Simulation summary

compound & space group & system & method & remark & result \\
\hline
SiC & P6$_3$mc & inversion domain boundary described by Holt's model, with (10$\bar{1}$0) boundary plane,, after sliding sideways from the ideal structure & r2SCAN & - & expansion normal to the fault plane 0.097 Å \\
ZrC & Fm$\bar{3}$m & (111) CTB centred on an anion layer & r2SCAN & rough & expansion normal to the fault plane 0.22 Å \\
BP & F$\bar{4}$3m & antiphase domain boundary on (110) & r2SCAN & - & expansion normal to the fault plane 0.003 Å \\
BeO & P6$_3$mc & (0001) I1 intrinsic stacking fault & r2SCAN & - & expansion normal to the fault plane 0.005 Å; electron potential-energy step across the fault, towards the cation face -0.133 eV \\
Rh & Fm$\bar{3}$m & 3-layer microtwin on (111), both faces together & r2SCAN & rough & expansion normal to the fault plane 0.00 Å \\
Al & Fm$\bar{3}$m & coherent (111) twin boundary & r2SCAN & rough & expansion normal to the fault plane 0.02 Å \\
AlN & P6$_3$mc & inversion boundary (IDB* model) with (10$\bar{1}$0) boundary plane, with 2×10²⁰ free holes per cm³ & r2SCAN & - & expansion normal to the fault plane 0.029 Å \\
Si & Fd$\bar{3}$m & coherent (111) twin boundary, under 2% compressive biaxial strain in the plane & r2SCAN & - & expansion normal to the fault plane 0.01 Å \\
Ge & Fd$\bar{3}$m & hexagonal stacking band of 4 layers on (111), both faces together & r2SCAN & - & expansion normal to the fault plane 0.07 Å \\
InN & P6$_3$mc & (0001) I1 intrinsic stacking fault, under 3% tensile strain along the plane's normal, counting the work against that constant stress & r2SCAN & - & expansion normal to the fault plane 0.013 Å; electron potential-energy step across the fault, towards the cation face -0.070 eV \\
Zr & P6$_3$/mmc & deformation-type intrinsic stacking fault (I2) on (0001) & r2SCAN & rough & expansion normal to the fault plane 0.04 Å \\
Cu$_3$Au & Pm$\bar{3}$m & SESF on the (111) plane, with a shift of 1/3[-1-12] on each of two neighbouring planes & r2SCAN & rough & expansion normal to the fault plane 0.01 Å \\
RhAl & Pm$\bar{3}$m & antiphase domain boundary on (110), with a shift of 1/2[1-11], after sliding sideways from the ideal structure, under 3% tensile strain along the plane's normal, counting the work against that constant stress & r2SCAN & rough & expansion normal to the fault plane 0.22 Å \\
RuAl & Pm$\bar{3}$m & antiphase domain boundary on (112), with a shift of 1/2[11-1], after sliding sideways from the ideal structure & r2SCAN & rough & expansion normal to the fault plane 0.10 Å \\
InP & F$\bar{4}$3m & coherent (111) twin boundary, a rotation twin, with 10×10²⁰ free holes per cm³ & r2SCAN & - & expansion normal to the fault plane 0.012 Å \\
Ir & Fm$\bar{3}$m & coherent (111) twin boundary, under 2% compressive biaxial strain in the plane & r2SCAN & rough & expansion normal to the fault plane 0.01 Å \\